Relaxed structures from a DFT study of Se on S's site next to interstitial H in MoS2 (P63/mmc); 2H polytype, at the measured lattice

They can include metastable forms, forms that only their symmetry keeps from distorting, and reference structures, such as a clean host or a free molecule. Many lattices were held, and may come from another functional. Learned potentials proposed many of the starting structures, and made any amorphous part.

A supercell with the defect (1 H, 24 Mo, 47 S and 1 Se atoms, charge -1), relaxed in r2SCAN:
73
Lattice="0 10.9777 0 9.507 -5.4889 0 -3.169 0 -12.324" pbc="T T T"
S 6.36 3.643 -10.851
S 3.167 -1.837 -10.812
S 6.329 -1.827 -10.817
S -1.584 0.908 -10.82
S 1.589 0.914 -10.795
S 4.741 0.916 -10.797
S 3.147 3.641 -10.796
S 0.005 3.653 -10.801
S -1.589 6.392 -10.809
S 1.585 6.381 -10.796
S 4.754 6.419 -10.846
S 0.004 9.127 -10.818
Mo 4.773 4.574 -9.356
Mo 6.331 -3.664 -9.274
Mo 1.576 -0.936 -9.263
Mo 4.742 -0.922 -9.256
Mo -0.012 1.817 -9.254
Mo 6.334 1.836 -9.264
Mo -1.598 4.562 -9.26
Mo -0.006 7.305 -9.255
Mo 3.176 7.309 -9.262
Mo -1.584 10.046 -9.275
Mo 3.149 1.837 -9.214
Mo 1.58 4.544 -9.217
S 3.164 -1.845 -7.706
S 6.322 -1.846 -7.705
S -1.604 0.895 -7.719
S 1.564 0.883 -7.699
S 4.762 0.907 -7.699
S -0.026 3.643 -7.694
S 6.305 3.669 -7.728
S -1.597 6.397 -7.707
S 1.586 6.407 -7.7
S 4.751 6.357 -7.731
S -0.014 9.134 -7.704
S 3.025 3.574 -7.521
H 2.045 3.03 -6.62
Se 0.01 1.843 -4.795
S 6.328 -3.651 -4.629
S 1.594 -0.919 -4.626
S 4.756 -0.904 -4.621
S 7.918 -0.893 -4.626
S 3.189 1.836 -4.619
S 6.341 1.839 -4.625
S 1.594 4.6 -4.619
S 4.757 4.583 -4.623
S 7.918 4.572 -4.629
S 0.006 7.328 -4.623
S 3.171 7.327 -4.623
Mo 7.911 -4.574 -3.078
Mo 3.175 -1.824 -3.067
Mo 6.341 -1.822 -3.073
Mo 1.606 0.915 -3.079
Mo 4.764 0.925 -3.061
Mo 7.927 0.93 -3.069
Mo 0.005 3.688 -3.079
Mo 3.175 3.669 -3.068
Mo 6.339 3.665 -3.069
Mo 1.59 6.419 -3.06
Mo 4.754 6.412 -3.069
Mo 0.002 9.156 -3.072
S 0.005 1.839 -1.553
S 6.34 -3.651 -1.519
S 1.587 -0.907 -1.518
S 4.76 -0.908 -1.514
S 7.924 -0.903 -1.519
S 3.173 1.838 -1.512
S 6.345 1.84 -1.511
S 1.587 4.584 -1.513
S 4.758 4.583 -1.513
S 7.924 4.583 -1.517
S 0.002 7.333 -1.513
S 3.176 7.328 -1.509

A supercell with the defect (1 H, 24 Mo, 47 S and 1 Se atoms, charge -1), relaxed in HSE06:
73
Lattice="0 10.9777 0 9.507 -5.4889 0 -3.169 0 -12.324" pbc="T T T"
S 3.168 -1.833 -10.795
S 6.329 -1.823 -10.801
S -1.583 0.908 -10.806
S 1.59 0.914 -10.777
S 4.739 0.92 -10.776
S 3.145 3.639 -10.775
S 6.371 3.634 -10.842
S 0.006 3.654 -10.781
S -1.585 6.391 -10.793
S 1.587 6.378 -10.774
S 4.753 6.433 -10.838
S 0.007 9.124 -10.802
Mo 4.783 4.581 -9.378
Mo 6.332 -3.662 -9.277
Mo 1.577 -0.936 -9.261
Mo 4.742 -0.919 -9.255
Mo -0.014 1.816 -9.254
Mo 6.339 1.833 -9.264
Mo -1.599 4.564 -9.258
Mo -0.006 7.303 -9.253
Mo 3.176 7.314 -9.262
Mo -1.583 10.046 -9.279
Mo 3.146 1.835 -9.207
Mo 1.577 4.542 -9.21
S 6.3 3.674 -7.753
S 4.752 6.35 -7.756
S 3.165 -1.843 -7.721
S 6.321 -1.847 -7.723
S -1.606 0.893 -7.738
S 1.559 0.88 -7.714
S 4.767 0.91 -7.715
S -0.033 3.641 -7.71
S -1.596 6.398 -7.721
S 1.59 6.411 -7.716
S -0.015 9.134 -7.722
S 2.999 3.56 -7.509
H 2.015 3.008 -6.649
Se 0.007 1.841 -4.774
S 6.328 -3.651 -4.612
S 1.596 -0.919 -4.61
S 4.758 -0.904 -4.605
S 7.919 -0.893 -4.61
S 3.191 1.835 -4.602
S 6.342 1.84 -4.607
S 1.595 4.602 -4.602
S 4.758 4.584 -4.605
S 7.918 4.572 -4.612
S 0.006 7.329 -4.606
S 3.172 7.328 -4.606
Mo 7.91 -4.575 -3.078
Mo 3.176 -1.824 -3.067
Mo 6.342 -1.821 -3.072
Mo 1.607 0.914 -3.079
Mo 4.765 0.924 -3.062
Mo 7.927 0.93 -3.069
Mo 0.005 3.69 -3.079
Mo 3.176 3.67 -3.068
Mo 6.34 3.666 -3.068
Mo 1.591 6.42 -3.061
Mo 4.755 6.412 -3.068
Mo 0.004 9.157 -3.072
S 0.005 1.84 -1.569
S 6.34 -3.65 -1.534
S 1.589 -0.906 -1.534
S 4.761 -0.908 -1.529
S 7.925 -0.903 -1.534
S 3.174 1.838 -1.53
S 6.346 1.841 -1.526
S 1.589 4.585 -1.53
S 4.758 4.583 -1.529
S 7.925 4.583 -1.532
S 0.003 7.333 -1.529
S 3.176 7.329 -1.525

A supercell with the defect (1 H, 24 Mo, 47 S and 1 Se atoms, charge -1), relaxed in PBEsol:
73
Lattice="0 10.9777 0 9.507 -5.4889 0 -3.169 0 -12.324" pbc="T T T"
S 3.163 -1.843 -10.806
S 6.327 -1.834 -10.811
S -1.588 0.902 -10.813
S 1.585 0.909 -10.791
S 4.737 0.91 -10.794
S 0.002 3.647 -10.797
S 3.142 3.635 -10.793
S 6.349 3.642 -10.837
S -1.593 6.385 -10.803
S 1.58 6.377 -10.792
S 4.75 6.405 -10.832
S -0.002 9.124 -10.813
Mo 6.328 -3.67 -9.268
Mo 1.572 -0.938 -9.262
Mo 4.739 -0.928 -9.254
Mo 6.33 1.829 -9.26
Mo -1.599 4.554 -9.258
Mo 4.759 4.564 -9.332
Mo -0.01 7.301 -9.253
Mo 3.171 7.304 -9.258
Mo -1.588 10.042 -9.27
Mo -0.014 1.813 -9.25
Mo 3.146 1.831 -9.216
Mo 1.575 4.539 -9.219
S 6.32 -1.851 -7.706
S 3.16 -1.848 -7.707
S -1.605 0.89 -7.717
S 1.563 0.888 -7.694
S 4.758 0.902 -7.702
S -0.018 3.634 -7.689
S 6.306 3.661 -7.723
S -1.6 6.39 -7.709
S 1.582 6.401 -7.703
S 4.747 6.357 -7.726
S -0.016 9.13 -7.705
S 3.025 3.572 -7.544
H 2.01 3.009 -6.589
Se 0.021 1.851 -4.808
S 6.333 -3.645 -4.629
S 1.599 -0.914 -4.626
S 4.759 -0.897 -4.62
S 7.922 -0.887 -4.626
S 3.189 1.846 -4.626
S 6.345 1.846 -4.624
S 1.6 4.6 -4.626
S 4.762 4.589 -4.623
S 7.923 4.578 -4.629
S 0.01 7.332 -4.623
S 3.175 7.332 -4.622
Mo 7.917 -4.567 -3.082
Mo 3.179 -1.819 -3.069
Mo 6.346 -1.816 -3.075
Mo 1.611 0.922 -3.085
Mo 4.766 0.933 -3.065
Mo 7.931 0.936 -3.071
Mo 0.011 3.693 -3.085
Mo 3.179 3.674 -3.073
Mo 6.344 3.671 -3.071
Mo 1.594 6.423 -3.063
Mo 4.759 6.418 -3.072
Mo 0.007 9.162 -3.076
S 0.01 1.846 -1.561
S 6.346 -3.646 -1.524
S 1.591 -0.899 -1.525
S 4.764 -0.901 -1.52
S 7.93 -0.898 -1.526
S 3.175 1.844 -1.519
S 6.349 1.846 -1.517
S 1.591 4.587 -1.52
S 4.761 4.589 -1.519
S 7.929 4.59 -1.524
S 0.007 7.339 -1.518
S 3.18 7.333 -1.514

A supercell with the defect (1 H, 24 Mo, 47 S and 1 Se atoms, charge -1), relaxed in RPBE:
73
Lattice="0 10.9777 0 9.507 -5.4889 0 -3.169 0 -12.324" pbc="T T T"
S 6.355 3.642 -10.859
S 4.753 6.412 -10.854
S 3.165 -1.84 -10.823
S 6.328 -1.831 -10.828
S -1.586 0.904 -10.83
S 1.588 0.911 -10.808
S 4.739 0.912 -10.811
S 3.145 3.638 -10.813
S 0.004 3.65 -10.814
S -1.591 6.388 -10.82
S 1.582 6.379 -10.81
S 0.001 9.125 -10.83
Mo 6.329 -3.667 -9.271
Mo 1.574 -0.938 -9.262
Mo 4.741 -0.925 -9.255
Mo -0.012 1.815 -9.252
Mo 6.331 1.832 -9.262
Mo -1.599 4.557 -9.26
Mo 4.766 4.568 -9.344
Mo -0.008 7.302 -9.254
Mo 3.173 7.305 -9.26
Mo -1.586 10.043 -9.272
Mo 3.148 1.835 -9.216
Mo 1.58 4.541 -9.219
S 3.162 -1.847 -7.692
S 6.321 -1.848 -7.691
S -1.605 0.892 -7.704
S 1.565 0.885 -7.683
S 4.76 0.904 -7.686
S -0.022 3.639 -7.678
S 6.305 3.665 -7.711
S -1.599 6.394 -7.693
S 1.584 6.403 -7.687
S 4.748 6.357 -7.714
S -0.015 9.131 -7.689
S 3.026 3.574 -7.521
H 2.028 3.02 -6.602
Se 0.017 1.848 -4.817
S 6.331 -3.648 -4.644
S 1.596 -0.915 -4.641
S 4.758 -0.9 -4.635
S 7.921 -0.891 -4.64
S 3.188 1.84 -4.634
S 6.343 1.843 -4.639
S 1.596 4.6 -4.634
S 4.759 4.586 -4.637
S 7.92 4.576 -4.644
S 0.008 7.33 -4.638
S 3.173 7.329 -4.637
Mo 7.914 -4.57 -3.079
Mo 3.177 -1.821 -3.069
Mo 6.344 -1.819 -3.074
Mo 1.608 0.919 -3.08
Mo 4.765 0.929 -3.062
Mo 7.929 0.933 -3.071
Mo 0.008 3.69 -3.08
Mo 3.177 3.672 -3.069
Mo 6.341 3.668 -3.07
Mo 1.592 6.422 -3.061
Mo 4.756 6.415 -3.071
Mo 0.004 9.16 -3.075
S 6.342 -3.648 -1.508
S 1.589 -0.904 -1.507
S 4.762 -0.905 -1.503
S 7.926 -0.9 -1.508
S 0.007 1.842 -1.54
S 3.175 1.841 -1.5
S 6.348 1.844 -1.499
S 1.589 4.586 -1.501
S 4.76 4.587 -1.502
S 7.926 4.586 -1.507
S 0.004 7.336 -1.502
S 3.178 7.331 -1.498
